{"compound": "Al2PSbZr4", "space_group": "Pm", "system": "(001)-plane biaxial strain: +3%", "method": "MACE-MPA-0 (machine-learned potential)", "energy relative to the unstrained cell [meV/atom]": 18.70, "mean in-plane stress, positive in tension [GPa]": 4.924}
{"compound": "CaCu3Zn2 intermetallic", "space_group": "Cmmm", "system": "(010)-plane biaxial strain: -1%", "method": "PET-MAD-S 1.6 (machine-learned potential)", "energy relative to the unstrained cell [meV/atom]": 1.353, "mean in-plane stress, positive in tension [GPa]": -1.370}
{"compound": "In4Ga3AlN8 (indium gallium aluminum nitride)", "space_group": "Pm", "system": "(001)-plane biaxial strain: +1%", "method": "GFN1-xTB (tight binding)", "energy relative to the unstrained cell [meV/atom]": 1.201, "mean in-plane stress, positive in tension [GPa]": 1.267}
{"compound": "2H-MoTe2", "space_group": "P63/mmc", "system": "+0.5% uniaxial strain along [11-20]", "method": "DFT-LDA", "energy relative to the unstrained cell [meV/atom]": 0.235, "uniaxial stress, positive in tension [GPa]": 0.616}
{"compound": "CuH2NaS2", "space_group": "Pccm", "system": "(010)-plane biaxial strain: -1%", "method": "PET-OMat-S+D3(BJ) (machine-learned potential)", "remark": "doubtful: it relaxed to a cell whose proportions differ from the given one's by over 8%", "energy relative to the unstrained cell [meV/atom]": 0.346, "mean in-plane stress, positive in tension [GPa]": -0.383}
{"compound": "Tl2Ga2SbBi3", "space_group": "Pm", "system": "-1.2% biaxial strain in the (001) plane", "method": "PET-OMat-S (machine-learned potential)", "energy relative to the unstrained cell [meV/atom]": 0.702, "mean in-plane stress, positive in tension [GPa]": -0.303}
{"compound": "Ba2SrTi3O9 (barium strontium titanium oxide)", "space_group": "P4mm", "system": "(100)-plane biaxial strain: +1.5%", "method": "MACE-MPA-0 (machine-learned potential)", "energy relative to the unstrained cell [meV/atom]": 3.241, "mean in-plane stress, positive in tension [GPa]": 2.519}
{"compound": "InGaS2 (indium gallium sulfide)", "space_group": "P6_3mc", "system": "(0001)-plane biaxial strain: -1.5%", "method": "PET-MAD-S 1.6+D3(BJ) (machine-learned potential)", "energy relative to the unstrained cell [meV/atom]": 4.081, "mean in-plane stress, positive in tension [GPa]": -1.904}